formula & system & theory & remark & onset of the O K-edge absorption (where the cross-section reaches 0.25 Mb) [eV] & centroid of the O K-edge absorption (over 528 to 548 eV) [eV] & peak energy of the O K-edge absorption (1st of 2 peaks) [eV] & peak energy of the O K-edge absorption (2nd of 2 peaks) [eV] \\
\hline
a-InGaZnO$_{4}$ (low density, 5.53 g/cc) & O atom (of a hydroxyl; neighbours In at 2.09 Å (which has 5 O), In at 2.14 Å (6 O), In at 2.52 Å (7 O); H at 0.996 Å; 1.0 Å from the defect) at interstitial H (charge +1; as a hydroxyl; nearest metals Zn at 2.5 Å, In at 2.6 Å, In at 2.6 Å, In at 2.7 Å and Ga at 2.9 Å), 1 eV broadening applied, energy calibrant: measured ZnO peak & r2SCAN with half a core hole & such values missed their lab check; a learned potential made the glass & 532.70 & 540.14 & 534.3 & 540.7 \\